DFT results

Within DFT (r2SCAN), tetragonal Mg2LaPtGa (space group I4mm) is found to have an energy of formation of -0.72 eV per atom.
Within AM05, CuAl2-type In2Cu is found to have an energy of formation of -0.02 eV per atom.
Within PET-OMat-S (machine-learned potential), Ca4NPTe (space group Cmcm) is found to have an energy of formation of -1.23 eV per atom.
Within SCAN, TiMnRhGe (space group F-43m) is found to have an energy of formation of -0.67 eV per atom.
Within DFT-PBEsol, GaAs is found to have an energy of formation of -0.32 eV per atom. Experiment gives it a formation enthalpy of -17 kcal/mol (298 K).
Within DFT-PBEsol, ZnBiS2I (space group C2/m) is found to have an energy of formation of -0.53 eV per atom.
Within SevenNet-l3i5 (machine-learned potential), hexagonal Ta4Ti3 (space group P6/mmm) is found to have an energy of formation of 0.04 eV per atom.
monoclinic Ca3In6BiSb2 (space group C2/m) was studied in TM (remark: doubtful: it includes the strain energy of another functional's geometry), where its energy of formation equals -0.44 eV per atom.
rhombohedral Pb2Zn2S3Se (space group R-3m) was studied in AM05 (remark: doubtful: it includes the strain energy of another functional's geometry), where its energy of formation equals -0.40 eV per atom.
Within r2SCAN+SOC, trigonal YMgRh2Ge2 (space group P-3m1) is found to have an energy of formation of -0.84 eV per atom.
Within HSE06+D3(BJ), triclinic Ta2AgBr12 (space group P-1) is found to have an energy of formation of -1.01 eV per atom.
TaTi2Co9 (space group P-3m1) was studied in DFT (r2SCAN), where its energy of formation equals -0.09 eV per atom.
Within hybrid DFT (HSE06), rhombohedral In3Al2N3P2 (space group R3m) is found to have an energy of formation of -0.26 eV per atom.
Within DFT-PBEsol, GaAl2B2As5 (space group R3m) is found to have an energy of formation of -0.05 eV per atom.
cubic Ti2PdAg (space group Fm-3m) was studied in DFT-PBEsol, where its energy of formation equals -0.16 eV per atom.
tetragonal KRb3Pt2H4 (space group P-4m2) was studied in WC, where its energy of formation equals -0.36 eV per atom.
Within DFT (r2SCAN), Hf2Ru (space group I4/mmm) is found to have an energy of formation of -0.51 eV per atom.
trigonal Mg3STe2 (space group P-3m1) was studied in PET-OMAD-S (machine-learned potential), where its energy of formation equals -0.99 eV per atom.
Na2AlGaS4 (space group I-4) was studied in MS-PBEl, where its energy of formation equals -1.13 eV per atom.
tetragonal CaPd3B (space group P4mm) was studied in r2SCAN+rVV10 (remark: doubtful: it includes the strain energy of another functional's geometry), where its energy of formation equals -0.57 eV per atom.
Within rVV10, triclinic Cd2HgS2Se (space group P1) is found to have an energy of formation of -0.45 eV per atom.
Within OFR2, cubic MnRu2As (space group Fm-3m) is found to have an energy of formation of -0.12 eV per atom.
Within DFT (r2SCAN), rhombohedral Sr2MgAg (space group R3m) is found to have an energy of formation of -0.11 eV per atom.
Within N12, Hf2ZrS4Se2 (space group Cm) (remark: doubtful: it includes the strain energy of another functional's geometry) is found to have an energy of formation of -1.39 eV per atom.
Within DFT-PBEsol, rhombohedral K2CdGeCl6 (space group R3) is found to have an energy of formation of -1.41 eV per atom.
cubic ScIrCoGa (space group F-43m) was studied in WC, where its energy of formation equals -0.64 eV per atom.
Within DFT-PBEsol, tetragonal RbMgAgTe2 (space group I-4m2) is found to have an energy of formation of -0.75 eV per atom.
Within PET-MAD-S 1.6+D3(BJ) (machine-learned potential), monoclinic Al4S4TeSe (space group Cm) is found to have an energy of formation of -1.08 eV per atom.
hexagonal Au5Se (space group P-62m) was studied in MACE-MPA-0 (machine-learned potential), where its energy of formation equals 0.15 eV per atom.
Within DFT (r2SCAN), trigonal Zr5VC6 (space group P-3m1) is found to have an energy of formation of -0.92 eV per atom.
PbMg3SeTe3 (space group Pmm2) was studied in DFT (r2SCAN), where its energy of formation equals -0.91 eV per atom.
tetragonal NiGa2Se4 (space group I-4) was studied in hybrid DFT (HSE06) (remark: doubtful: it includes the strain energy of another functional's geometry), where its energy of formation equals -0.61 eV per atom.